First-principles data

crystal & system & method & remark & quadrupole coupling C_Q of ⁶⁷Zn [MHz] & field-gradient asymmetry η \\
\hline
a-In-Zn-O (cation ratio In:Zn = 2:1) & Zn atom (bonded to 5 O; 3.78 Å from the defect) at an O vacancy holding one H (charge -1; as H on metal; the missing O was bonded to 2 In and 2 Zn; nearest metals Zn at 2.1 Å, Zn at 2.2 Å, In at 2.5 Å, In at 2.5 Å and In at 3.2 Å) & r2SCAN & such values missed their lab check; a learned potential made the glass; the structure isn't a minimum in HSE06; it may ionize in a larger cell; metals trap two of the electrons, and in HSE06 such forms are almost never as stable as charge +1; includes a lasting rearrangement of the glass & 16.7 & 0.69 \\